Within MS1, hexagonal Ca2PdCuP2 in P-6m2 is found to have a formation energy per atom of -0.93 eV/atom.